## the gas-phase dissociative ionization e⁻ + RuMeCl3 → RuMeCl2 + Cl⁺ + 2 e⁻
B2GP-PLYP-D3(BJ)//ωB97X-D3(BJ) results
remark: not checked against measurements; a ground state's spin is unsure
thermochemical onset at 0 K: 15.60 eV

## inward diffusion of H at the Cu(111) surface, 2.0 H atoms/nm², from its most stable site up to 2.15 Å deep to that 2.15 to 4.3 Å deep
r2SCAN+rVV10 on rescaled rev-vdW-DF2 geometries results
overall classical barrier height (ZPE excluded): 0.40 eV

## HfSi in Pnma, Hf self-interstitial (Hf_{i})
r2SCAN + transition-state theory with r2SCAN vibrations results
remark: this method missed its lab check on diffusion in compounds; its lowest form is Hf on Si's site plus Si interstitial; a lower path may exist
log10 of the defect diffusion coefficient along the b axis in cm²/s at 300 °C: -18.0

## gas-phase dissociation InH2Ph → InHPh + H
B2GP-PLYP-D3(BJ)//ωB97X-D3(BJ) results
remark: not checked against measurements
bond cleavage energy at 0 K: 2.96 eV

## monoclinic HfO2 in P21/c, Mg on Hf's site next to a vacancy of O, charge 0, on the O site with 3 Hf at 2.04 to 2.14 Å, atom: Hf with 6 O at 2.02 to 2.15 Å, 2.3 Å from the defect
HSE06 ΔSCF on r2SCAN geometries results
remark: such values missed their lab check, which had only other elements; the frozen core may make Hf's shifts 10 to 20% too large
Hf 4f core-level shift (CLS) referenced to the ideal bulk crystal: 0.27 eV

## a-SiO2 slab with 4.1 surface OH per nm², reaction O-H* + HfCp(NMe2)3 → O-Hf(NMe2)3* + CpH (HfCp(NMe2)3 = (cyclopentadienyl)tris(dimethylamido)hafnium), simulation cell cross-section 1.45 nm²
optB88-vdW//r2SCAN+rVV10 results
remark: not checked against measurements; includes a surface proton's move; one patch of a glass that a learned potential made; the slab has a lower form
energy change of reaction from isolated reactants to adsorbed products: -1.49 eV
ΔE, separated reactants → separated products: -1.03 eV
desorption energy of the gaseous by-product: 0.46 eV

## amorphous ternary oxide containing indium and gallium in a mole ratio of 1 to 1, In atom (neighbours O at 2.08, 2.09, 2.21, 2.22, 2.23 and 2.34 Å; nearest metal In at 3.14 Å; 4.95 Å from the defect) at an O vacancy (charge +1; the missing O was bonded to 3 Ga; nearest metals Ga at 1.9 Å, Ga at 2.1 Å, Ga at 2.3 Å, Ga at 3.3 Å and In at 3.4 Å)
HSE06 on r2SCAN geometries results
remark: not checked against measurements; a learned potential made the glass; the structure isn't a minimum in HSE06; it may ionize in a larger cell; this method's Ga and In couplings were 30 to 70% too small in two measured radicals; the isotropic part lacks core polarization; this form is never the stable one in HSE06
a_iso(¹¹⁵In): 106 MHz
principal value of A(¹¹⁵In) with the smallest magnitude: 103 MHz
A_mid(¹¹⁵In) (hyperfine principal value of intermediate magnitude): 103 MHz
largest-magnitude principal value of the ¹¹⁵In hyperfine tensor: 113 MHz

## SiClOH adsorbed on the Si-terminated (112) surface of tetragonal WSi2
r2SCAN+rVV10//rev-vdW-DF2 results
remark: the same calculation in rev-vdW-DF2 missed its lab check
formation energy referenced to gas-phase H2O, SiH4, HCl and H2: -2.50 eV

## C guest atom in an interstitial hole of the asymmetric 70° (10 -6 -4 1)/(8 -6 -2 -9) grain boundary of A3 (hcp) Ru, site 49 of 94, sorted from most to least stable with an ML potential, 0.99 solute atoms nm⁻²
r2SCAN + Landauer transport results
remark: this method missed its lab check on pure metals' clean boundaries
ΔRA relative to the clean boundary: 0.041 fΩ m²
AR: 0.800 fΩ m²
average probability that an electron coming from the (10 -6 -4 1) grain is reflected: 53.0 %
average probability that an electron coming from the (8 -6 -2 -9) grain is reflected: 58.6 %
area-normalized Landauer conductance: 0.6972 ×10¹⁵ S/m²

## inward diffusion of O at the Ru/Si-terminated CsCl-type RuSi(110) surface, 1.4 O/nm², most stable site at depth ≤ 2.15 Å → most stable site at 2.15–4.3 Å depth
r2SCAN+rVV10 on rescaled rev-vdW-DF2 geometries results
remark: not checked against measurements
overall classical barrier height (ZPE excluded): 0.88 eV

## the reaction H2* → 2 H* on Hf/N-terminated HfN(100)
r2SCAN+rVV10//rev-vdW-DF2 results
remark: the same calculation in rev-vdW-DF2 missed its lab check; the program warned about an electronic state
E_TS − E_IS, with the adsorbed reactant as initial state: 0.45 eV
transition-state energy relative to the gas-phase reactant: 0.23 eV

## the gas-phase dissociative ionization e⁻ + AlMe2(NiPr2) → AlMe2 + NiPr2⁺ (rearranged) + 2 e⁻
B2GP-PLYP-D3(BJ)//ωB97X-D3(BJ) results
remark: not checked against measurements
thermochemical onset at 0 K: 9.05 eV